GeBi₂Te₄, sheet by DFT-PBEsol (remark: doubtful) -> electron affinity 4.3 eV
GeSe, sheet by DFT (LDA) (remark: doubtful) -> electron affinity 4.0 eV
TaVC2 (Imm2) by DFT-PBE -> density of states within about 0.4 eV of the Fermi level 0.811 states/eV per atom
Ag₃Au₃In₂ (#187) by DFT (r2SCAN) -> density 12.90 g/cm³, mean distance to the nearest neighbour 2.933 Å, lattice constant a 5.983 Å, lattice constant c 4.751 Å, mean distance from In to its 12 nearest neighbours 2.968 Å
Y6AlGaC2 (R-3m), 2 + 2 superlattice by DFT (r2SCAN) -> density 4.699 g/cm³, mean distance to the nearest neighbour 2.635 Å, lattice constant a 6.888 Å, lattice constant c 33.75 Å, mean distance from Ga to its 12 nearest neighbours 3.440 Å, mean distance from Al to its 12 nearest neighbours 3.449 Å
Ni₂MnFe (#187), superlattice period 1 + 1 by DFT (r2SCAN) -> magnetic moment 1.8 μB/atom
BiSbTe₃, sheet, double layer, interlayer rotation 180°, Te–Te eclipsed across the interface by DFT (LDA) -> calculated smallest direct gap 0.768 eV
MgCdTe2 (P-4m2) by DFT-PBEsol -> electron effective mass 0.12 m_e
TiW₂ (#69) by r2SCAN+rVV10 (remark: doubtful: it includes the strain energy of another functional's geometry) -> formation energy 0.0 eV/atom
ZnIn2S4, sheet by DFT (LDA) (remark: doubtful) -> work function 6.8 eV
GeC, sheet, 180°-twisted bilayer, C-on-Ge stacking by DFT (LDA) -> electron affinity 3.0 eV
CaPbSn₂F₄I₄ (#99), superlattice period 1 + 1 by SCAN -> electron effective mass 0.41 m_e
WSeTe, sheet, 180°-twisted bilayer, Se-on-W stacking by r2SCAN+rVV10 (remark: doubtful) -> ionization potential 4.1 eV
Ni (Fm-3m) by DFT (r2SCAN) -> magnetic moment 0.7 μB/atom [experiment: saturation moment per atom = 0.604 μB (extrapolated to 0 K)]
WSe2, sheet, two layers, turned 180°, Se over W by DFT (LDA) -> electron affinity 3.9 eV
ordered ScTa₀.₅Nb₀.₅O₄ (#47), superlattice period 1 + 1 by DFT-PBE -> electron effective mass 0.94 m_e
ordered Cd₀.₇₅Zn₀.₂₅S₀.₅Se₀.₅ (#6) by DFT-PBEsol -> mean distance from S to its 4 nearest neighbours 2.485 Å
PdNiSiGe (#4), superlattice period 2 + 2 by DFT-PBEsol -> formation energy -0.5 eV/atom
Li₂InSb (#123) by PET-OMAD-S (machine-learned potential) -> formation energy -0.4 eV/atom
ZnAl2S4, sheet, two layers, turned 180°, S over Al by PBE+D3(BJ) -> calculated band gap 0.0 eV
NiPd (P-6m2), 1 + 1 superlattice by DFT-PBE -> formation energy 0.1 eV/atom
GaAlAsP (Pmm2), 1 + 1 superlattice by DFT-PBEsol -> electron effective mass 0.31 m_e
PbBr₂, sheet, two stacked monolayers, same orientation, bromine above deeper-lying bromine by DFT-PBEsol -> electron affinity 4.4 eV
ordered ZrS₀.₅Se₁.₅ (#156) by PBE+D3(BJ) -> volume 24 Å³/atom
FeCoPdNi (#47) by DFT-PBEsol -> volume 12 Å³/atom
AgAuPdSn (#31) by DFT-PBEsol -> formation energy -0.2 eV/atom
InAlAsBi (#25) by PET-MAD-S 1.6 (machine-learned potential) -> formation energy -0.2 eV/atom
LiCuTa2O6 (R-3), 2 + 2 superlattice by DFT-PBEsol -> electron effective mass 0.61 m_e
AgIr (#129), superlattice period 2 + 2 by DFT-PBE -> resistivity times mean free path, ρλ (mean over directions) 12.24 10⁻¹⁶ Ω m², resistivity times mean free path, ρλ (in the basal plane) 10.29 10⁻¹⁶ Ω m², resistivity times mean free path, ρλ (along c) 19.74 10⁻¹⁶ Ω m², Poisson's ratio (Hill average) 0.307, longitudinal speed of sound in a polycrystal 4.115 km/s, transverse speed of sound in a polycrystal 2.173 km/s
ordered In₀.₅Ga₀.₅P₀.₅Sb₀.₅ (#156) by PBE+D3(BJ) -> density of states within about 0.4 eV of the Fermi level 0.176 states/eV per atom
ordered AgAl₀.₅Ga₀.₅Te₂ (#156), superlattice period 2 + 2 by DFT-PBEsol -> density 5.628 g/cm³, mean distance to the nearest neighbour 2.633 Å, lattice constant a 4.409 Å, lattice constant c 28.84 Å, mean distance from Al to its 4 nearest neighbours 2.712 Å, mean distance from Ga to its 4 nearest neighbours 2.713 Å
CsMgBr₃ (#194) by DFT-PBEsol -> formation energy -1.8 eV/atom